First-principles data

| Formula | Symmetry | Case | Theory | Result | expt. |
|---|---|---|---|---|---|
| Cr1 P1 Ru1 | #62 | 7.5 GPa | BLYP | calculated lowest direct bandgap 0.309 eV | - |
| Co1 Cs1 H6 Zn1 | #149 | - | HSEsol | calculated lowest direct bandgap 3.524 eV; orientationally averaged effective hole mass (harmonic average) 0.704 m_e | - |
| C10H6B2F4N4 | C2/m | - | PBEsol+D3(BJ) | calculated lowest direct bandgap 3.935 eV | - |
| NaHSe (sodium hydrogen selenide) | #11 | +1.5% [001]/[010] shear strain | TASK | calculated lowest direct bandgap 4.737 eV | - |
| AgH4C2N3Se2 | P21/c | on the lattice of AgH4C2N3S2 | GW (G0W0 from PBEsol) | calculated lowest direct bandgap 3.119 eV | - |
| In2PAs | R-3m | - | sX-LDA | calculated lowest direct bandgap 0.513 eV | - |
| Al1 As3 Ga3 P1 | #25 | [100] axis strained uniaxially by +3% | HSE06 hybrid DFT | calculated lowest direct bandgap 1.747 eV; E(ε) − E(0) 7.323 meV per atom; σ (uniaxial, tension positive) 3.549 GPa | - |
| C₃₀H₃₂N₂O₂ | #2 | 1 GPa | HSE06+D3(BJ) | calculated lowest direct bandgap 1.549 eV | - |
| C₅H₈N₄O₄ | #9 | 6 GPa | HSE06+D3(BJ) | calculated lowest direct bandgap 4.567 eV; orientationally averaged effective hole mass (harmonic average) 2.212 m_e | - |
| Ba3 O9 Ti2 Zr1 | #25 | 1.5 GPa | rSCAN | calculated lowest direct bandgap 2.914 eV | - |
| C₁₆H₁₁BrO | #14 | 3 GPa | DD-r²SCANH | calculated lowest direct bandgap 3.312 eV | - |
| SO2 | P1 | - | MGGAC | calculated lowest direct bandgap 3.519 eV | - |
| Al4 As1 Ga1 Sb4 | #44 | 2 GPa | revTPSS | calculated lowest direct bandgap 0.780 eV | - |
| NaCl-type cadmium sulfide | - | -3% biaxial strain parallel to (110) | HSE06 hybrid DFT | calculated lowest direct bandgap 2.665 eV; E(ε) − E(0) 17.31 meV per atom; average in-plane stress (tensile positive) -4.463 GPa | unstrained CdS (greenockite, P63mc): band gap = 2.4 eV |
| NaCl₃ (sodium trichloride) | #166 | [1-100] axis strained uniaxially by -1% | HSE06 hybrid DFT | calculated lowest direct bandgap 3.935 eV | - |
| Fe1 O4 | #121 | lattice parameters set to RuO₄ values | evGW0@r²SCAN | calculated lowest direct bandgap 5.127 eV | - |
| Cd4SnO5 | I4 | - | HSE06 hybrid DFT | calculated lowest direct bandgap 2.567 eV | - |
| Cd1 Pb4 S2 Se3 | #160 | 8 GPa | HLE17 | calculated lowest direct bandgap 0.932 eV | - |
| CaMgPF | P4/nmm | - | DD-PBE0 | calculated lowest direct bandgap 2.553 eV | - |
| Ba2ZrO2Se2 | I4/mmm | on the lattice of Sr2ZrO2Se2 | DD-RSH-CAM+SOC | calculated lowest direct bandgap 2.543 eV | - |
| Bi1 O2 Se1 Y1 | #63 | +2.4% biaxial strain parallel to (100) | HSE06 hybrid DFT | calculated lowest direct bandgap 2.580 eV; orientationally averaged effective hole mass (harmonic average) 0.570 m_e; E(ε) − E(0) 10.28 meV per atom; average in-plane stress (tensile positive) 3.705 GPa | - |
| O5 Sc2 Sr2 | #12 | - | GGA-PBEsol | calculated lowest direct bandgap 3.783 eV | - |
| Ba1 O6 Te1 W1 | #143 | - | HSE06 hybrid DFT | calculated lowest direct bandgap 4.435 eV | - |
| C28H16N2 | C2/c | at 1.5 GPa | r²SCAN+D3(BJ) | calculated lowest direct bandgap 1.616 eV | - |
| Mg2 Sr1 Te3 | #164 | - | mTASK | calculated lowest direct bandgap 3.832 eV | - |
| Hg2 S7 Zn5 | #119 | -3% biaxial strain in (001), no Poisson relaxation | GGA-PBEsol | calculated lowest direct bandgap 0.834 eV | - |
| Li2HAsS4 | P1 | on the lattice of Li2HPS4 | B3LYP | calculated lowest direct bandgap 3.582 eV | - |
| Bi1 La1 O6 Sn2 | #148 | [11-20] axis strained uniaxially by +1.5% | HSE06@PBE | calculated lowest direct bandgap 2.383 eV | - |
| CaBi₂Ta₂O₉ (calcium bismuth tantalate) | #139 | - | DFT-LDA | calculated lowest direct bandgap 2.503 eV | - |
| Ac1 Ba2 I2 La1 O4 | #38 | - | GGA-PBEsol | calculated lowest direct bandgap 3.491 eV | - |
| orthorhombic ZnSnN2 | Pna21 | - | HSEsol | calculated lowest direct bandgap 1.353 eV | - |
| K2 Li4 Lu1 Sb4 Sc1 | #12 | - | r²SCAN0 | calculated lowest direct bandgap 1.853 eV | - |